Computed values

α-In2Se3-type monolayer of In2S2Se (S-In-S-In-Se from the bottom), optimized from a polar initial structure, lower metal tetrahedrally and upper metal octahedrally coordinated by r²SCAN+rVV10 (remark: not checked against measurements; another form is lower than the polar one) -> thickness between its outer atomic planes 6.46 Å, height of the middle anion above the metals' mean 0.391 Å, out-of-plane 2D polarization (positive upward) -12.64 pC/m, electrostatic potential step (vacuum above minus below) -1.427 V